Simulation summary

[r2SCAN] RbLuO2 in I-42d: net magnetic moment = 0.00 μB per atom
[r2SCAN] Th2Au2Al in P4/mbm: density = 12.06 g/cm³, energy above competing phases = 49 meV/atom, cohesive energy = 5.09 eV/atom, states at Fermi level = 0.76 per eV per atom
[the Bethe-Salpeter equation (on r2SCAN's bands)] copper tin chloride (CuSnCl₃) in R3c: binding energy of the lowest singlet exciton by the Bethe-Salpeter equation = 0.572 eV, height of the first bright exciton above the lowest singlet = 0.000 meV, total oscillator strength of the first bright exciton = 1.21 per nm³, height of the lowest singlet exciton above the lowest triplet = 88.4 meV
[r2SCAN+rVV10, averaged at 300 K] CuInGeSe₄ in I4̄: mean hole mass = 0.84 mₑ
[r2SCAN] Zn₂GeSe₄ in I4̄: net magnetic moment = 0.00 μB per atom
[HSE06] Rb₃Hg₄Ge₃F₁₉ in C2/m (remark: without LO-TO splitting): highest zone-center phonon frequency = 682 cm⁻¹
[r2SCAN] cesium potassium magnesium fluoride (CsKMg₂F₆) in P6₃/mmc: calculated band gap = 7.44 eV
[HSE06] PbMgTeO₆ in P312: calculated least direct gap = 1.62 eV